Calculated properties

Calculations on an O vacancy (charge +1; the missing O was bonded to 1 In, 1 Ga and 2 Zn; nearest metals Ga at 1.9 Å, Zn at 2.2 Å, Zn at 2.3 Å, In at 2.5 Å and Zn at 3.3 Å) in amorphous InGaZnO4 with LAK on r²SCAN geometries (remark: not checked against measurements; a learned potential made the glass; it may ionize in a larger cell; this form is never the stable one in HSE06) yield a standard deviation of the whole ESR pattern from In, Ga and H hyperfine splittings of 73.2 mT, a standard deviation of the whole ESR pattern from In, Ga and H hyperfine splittings (without the nucleus that adds most) of 28.0 mT and a participation ratio of the spin (as a share of a cell of about 170 atoms) of 0.049.